Crystal	Space group	Theory	Bulk modulus B [GPa]	experimental value
Hf2NbC3	P-3m1	r²SCAN	269	-
SiTe	Pnma, No. 62	r2SCAN+D4	22	-
hafnium titanium nitride (HfTi2N)	Cmmm, No. 65	r²SCAN	157	-
manganese vanadium oxide (Mn2VO5)	C2/c, No. 15	r²SCAN	117	-
hafnium zirconium carbide (HfZr4C4)	P-1, No. 2	r²SCAN	189	-
scandium titanium arsenide (ScTiAs)	P4/nmm, No. 129	PBEsol	118	-
silver zinc aluminum selenide (AgZn2AlSe4)	I-42m, No. 121	r²SCAN	63	-
manganese aluminum silicide (MnAl2Si)	P42/mnm, No. 136	r²SCAN	131	-
black dioptase (CuSiO3)	R-3	r2SCAN+U	89	-
lithium tungsten oxide (Li7W5O16)	P1, No. 1	r2SCAN+U+rVV10	91	-
In2SeS2	I41md, No. 109	r2SCAN+rVV10	21	-
W2Mo3Si3	Ibam	r²SCAN	270	-
calcium niobium nitride (Ca5NbN5)	Pbcm, No. 57	r²SCAN	92	-
niobium vanadium oxide (NbV3O8)	Pmma, No. 51	r2SCAN+U	198	-
CdZn4Se4S	Imm2, No. 44	r2SCAN+rVV10	67	-
Hf3CSb	Cmcm, No. 63	r²SCAN	153	-
yttrium titanium nitride (Y4TiN5)	I4/mmm, No. 139	r²SCAN	176	-
yttrium vanadium oxide (Y3VO6)	Ibca, No. 73	r²SCAN	154	-
magnesium nickel oxide (Mg7NiO8)	P4/mmm, No. 123	r2SCAN+U	171	-
GeVO4	I41md, No. 109	r²SCAN	259	-
intermetallic Ti2Mn	Fd-3m, No. 227	r²SCAN	97	-
rock-salt TiO	-	PBEsol	251	-
titanium silicide (Ti2Si)	I4/mcm, No. 140	PBEsol	149	-
scandium bismuth selenide (Sc2BiSe)	P63/mmc, No. 194	r²SCAN	73	-
niobium carbide (Nb3C)	Pmmn, No. 59	r²SCAN	206	-
cesium magnesium vanadium fluoride (CsMgVF6)	Imma, No. 74	r2SCAN+U	57	-
HgIn2GeAs4	I-42m, No. 121	r2SCAN+rVV10	62	-
Zr3SiO8	P-43m, No. 215	r²SCAN	241	-
magnesium ruthenium oxide (Mg2Ru3O8)	C2/m, No. 12	r²SCAN	151	-
lanthanum nickel osmium oxide (La2NiOsO6)	R-3, No. 148	r²SCAN	182	-
MgGeO3	Pbca	r²SCAN	118	MgGeO3 (ilmenite, R-3): bulk modulus = 187 GPa (cubic-anvil XRD)
intermetallic Ca2PdGa7	P-4m2, No. 115	PBEsol	67	-